Task: estimate the r²SCAN result for Pd2S in P4_2/nnm, no. 134.
Answer: E_f -0.14 eV atom⁻¹

Task: estimate the r²SCAN result for COs6V2 in P-3m1, no. 164.
Answer: E_f -0.20 eV atom⁻¹

Q: What does PBEsol give for VW in Cmmm, no. 65?
A: The E_f is -0.08 eV atom⁻¹.

Task: estimate the PBEsol result for CdNTi3 in Pm-3m, no. 221.
Answer: E_f -0.92 eV atom⁻¹

Q: What does r²SCAN give for Ba3Se8V2 in I-43d, no. 220?
A: The E_f is -1.52 eV atom⁻¹.

Q: What does r²SCAN give for CF2Y2 in P-3m1, no. 164?
A: The E_f is -2.70 eV atom⁻¹.

Task: estimate the r²SCAN result for BeHfLu2Mg2O12Ti2 in I4_1/acd, no. 142.
Answer: E_f -3.34 eV atom⁻¹

Q: What does r²SCAN give for CaMgMn2O4 in Pmmn?
A: The E_f is -2.41 eV atom⁻¹.

Q: What does r2SCAN+rVV10 give for erbium chloride in Fddd, no. 70?
A: The E_f is -2.68 eV atom⁻¹.
In experiments on ErCl3 (C2/m), the formation enthalpy is -998.7 kJ/mol (298 K).

Task: estimate the HSE06 result for Ra2ZrO4 in I4/mmm.
Answer: E_f -3.07 eV atom⁻¹

Task: estimate the r2SCAN+rVV10 result for Be4CuN3 in R-3m, no. 166.
Answer: E_f -0.95 eV atom⁻¹

Q: What does r2SCAN+rVV10 give for molybdenum dioxide in R3m, no. 160?
A: The E_f is -2.07 eV atom⁻¹.
In the lab, MoO2 (P21/c) shows a formation enthalpy of -588.9 kJ/mol, or -2.035 eV/atom (298 K).

Q: What does r2SCAN+U give for AlCo3Cu4O8 in R-3m, no. 166?
A: The E_f is -1.39 eV atom⁻¹.

Task: estimate the HSE06+D3 result for AgAlSi2P4 in I-42m.
Answer: E_f -0.24 eV atom⁻¹

Q: What does r²SCAN give for Ga4Pt5Ta4 in P-43m, no. 215?
A: The E_f is -0.54 eV atom⁻¹.

Q: What does r²SCAN give for Cu3O11Ta3Ti in C2, no. 5?
A: The E_f is -2.42 eV atom⁻¹.

Q: What does r²SCAN give for BiN2Y3 in P6_3/mmc, no. 194?
A: The E_f is -1.50 eV atom⁻¹.

Task: estimate the r²SCAN result for Be5Cu2Ni5Zn2 in P4mm, no. 99.
Answer: E_f -0.34 eV atom⁻¹

Q: What does r²SCAN give for CsZnVO4·H2O in P1, no. 1?
A: The E_f is -1.92 eV atom⁻¹.

Q: What does r²SCAN give for O6Rh2Te in P4_2/mnm, no. 136?
A: The E_f is -0.99 eV atom⁻¹.

Q: What does r2SCAN+rVV10 give for arsenopyrite-type AsFeSe?
A: The E_f is -0.24 eV atom⁻¹.

Q: What does r²SCAN give for Li12Mg3Si4 in I-43d, no. 220?
A: The E_f is -0.24 eV atom⁻¹.

Q: What does r2SCAN+rVV10 give for CuZn in P-6m2, no. 187?
A: The E_f is -0.08 eV atom⁻¹.
Experiment gives CuZn (β′, Pm-3m) a formation enthalpy of -23.45 kJ/mol (298 K).

Q: What does HSE06 give for Zn2In3VO9 in Cm?
A: The E_f is -1.78 eV atom⁻¹.